DFT results

LDA run on VWO4 (space group No. 31) finished: density of states within about 0.4 eV of the Fermi level = 0.516 states/eV per atom, spin polarisation near the Fermi level = 21.17 %, largest spin moment on one atom = 1.292 μB
OFR2 run on ordered LaAs0.5Sb0.5 (space group No. 166) finished: density of states within about 0.4 eV of the Fermi level = 0.188 states/eV per atom
r2SCAN run on VCrB4 (space group No. 51) finished: density of states within about 0.4 eV of the Fermi level = 0.357 states/eV per atom, spin polarisation near the Fermi level = 18.09 %, shear modulus (Hill average) = 226.2 GPa, Young's modulus (Hill average) = 525.4 GPa, largest spin moment on one atom = 2.100 μB, Poisson's ratio (Hill average) = 0.161
HSE06 run on Zr8Cu2FeNi (space group No. 89), +3.6% shear strain between [001] and [110] finished: density of states within about 0.4 eV of the Fermi level = 0.837 states/eV per atom, energy relative to the unstrained cell = 1.564 meV/atom, shear stress = 0.771 GPa
LDA (VWN) run on CoAg6Al (space group No. 123), +2.25% biaxial strain in the (001) plane finished: density of states within about 0.4 eV of the Fermi level = 0.644 states/eV per atom, largest spin moment on one atom = 1.602 μB
r2SCAN run on Al8N2P4SbAs (space group No. 38), -2.25% uniaxial strain along [001], other dimensions held finished: density of states within about 0.4 eV of the Fermi level = 0.041 states/eV per atom, energy relative to the unstrained cell = 3.896 meV/atom, uniaxial stress, positive in tension = -2.939 GPa
SCAN+rVV10 run on TiSn3S4Se4 (space group Pm) finished: density of states within about 0.4 eV of the Fermi level = 0.213 states/eV per atom
r2SCAN run on ordered HfIrCoIn0.5Ga0.5 (space group No. 82) finished: density of states within about 0.4 eV of the Fermi level = 0.297 states/eV per atom, spin polarisation near the Fermi level = 49.89 %, largest spin moment on one atom = 1.352 μB
vdW-DF-C09 run on anticotunnite dimagnesium silicide finished: density of states within about 0.4 eV of the Fermi level = 0.217 states/eV per atom
vdW-DF3-opt2 run on GeSi10C5 (space group No. 156), at 8 GPa finished: density of states within about 0.4 eV of the Fermi level = 0.257 states/eV per atom
r2SCAN run on In8Sn3 (space group C2/m) (remark: doubtful: the k-mesh, or the interpolation on it, may be too coarse) finished: density of states within about 0.4 eV of the Fermi level = 0.413 states/eV per atom
HSEsol run on ZrTa3Si2C6 (space group No. 156) finished: density of states within about 0.4 eV of the Fermi level = 0.196 states/eV per atom
optPBE-vdW run on CrPSiO (space group No. 26), spins parallel finished: density of states within about 0.4 eV of the Fermi level = 0.340 states/eV per atom, spin polarisation near the Fermi level = -17.18 %, largest spin moment on one atom = 3.864 μB
WC run on CaLaPt2Ni6B2 (space group No. 191) finished: density of states within about 0.4 eV of the Fermi level = 0.459 states/eV per atom
PBEsol run on Hf2MoCo6Al3 (space group P4/mmm), +3.6% biaxial strain in the (001) plane, other dimensions held finished: density of states within about 0.4 eV of the Fermi level = 0.670 states/eV per atom, spin polarisation near the Fermi level = 7.99 %, largest spin moment on one atom = 1.240 μB, mean in-plane stress, positive in tension = 12.51 GPa
LDA run on BaLa5Se8 (space group No. 82) finished: density of states within about 0.4 eV of the Fermi level = 0.696 states/eV per atom
r2SCAN+rVV10 run on TiMo2S8 (space group No. 12) finished: density of states within about 0.4 eV of the Fermi level = 0.440 states/eV per atom
r2SCAN run on Ru3Pd3Al5Sn (space group No. 35), on the lattice of Ru3Pd3Al5Ga finished: density of states within about 0.4 eV of the Fermi level = 0.216 states/eV per atom
r2SCAN run on PdNi6Au2In3 (space group P3m1) finished: density of states within about 0.4 eV of the Fermi level = 0.791 states/eV per atom
optPBE-vdW run on ordered TiW0.5Mo0.5Co4 (space group No. 156), +3.6% shear strain between [0001] and [1-100] finished: density of states within about 0.4 eV of the Fermi level = 1.495 states/eV per atom, spin polarisation near the Fermi level = -17.71 %, largest spin moment on one atom = 1.031 μB
r2SCAN run on Cu3Ag6In2 (space group C2/m) finished: density of states within about 0.4 eV of the Fermi level = 0.279 states/eV per atom
r2SCAN+rVV10 run on TiSnNbS6 (space group No. 163) finished: density of states within about 0.4 eV of the Fermi level = 0.252 states/eV per atom
BEEF-vdW run on In3Al5N7P (space group No. 156) finished: density of states within about 0.4 eV of the Fermi level = 0.123 states/eV per atom
r2SCAN+D4 run on C20H20F6O4PS12 (space group P-1) finished: density of states within about 0.4 eV of the Fermi level = 0.068 states/eV per atom
PBEsol run on Sc3Co2Ga (space group No. 123), spins alternating (100) planes finished: density of states within about 0.4 eV of the Fermi level = 0.626 states/eV per atom, largest spin moment on one atom = 0.083 μB, energy relative to the ferromagnetic start = 8.09 meV per Co atom
HSE06 run on Pt2PbSn (space group No. 43) finished: density of states within about 0.4 eV of the Fermi level = 0.348 states/eV per atom
PBEsol run on Au7AgCuSn3 (space group No. 44), -2.4% uniaxial strain along [010] finished: density of states within about 0.4 eV of the Fermi level = 0.314 states/eV per atom, energy relative to the unstrained cell = 1.778 meV/atom, uniaxial stress, positive in tension = -1.186 GPa
rSCAN run on Ba3Sc2HfO9 (space group No. 164), +1% biaxial strain in the (0001) plane, other dimensions held finished: density of states within about 0.4 eV of the Fermi level = 0.809 states/eV per atom
r2SCAN run on LaFeSe3 (space group No. 62), no spin finished: density of states within about 0.4 eV of the Fermi level = 1.044 states/eV per atom, energy relative to the ferromagnetic start = 1156 meV per Fe atom
r2SCAN run on Ca5Ga2P4 (space group No. 64) finished: density of states within about 0.4 eV of the Fermi level = 0.158 states/eV per atom
vdW-DF3-opt1 run on Au6InO8 (space group Fm-3m) finished: density of states within about 0.4 eV of the Fermi level = 0.434 states/eV per atom
HSE06 run on NiPtGe4 (space group No. 18) finished: density of states within about 0.4 eV of the Fermi level = 0.282 states/eV per atom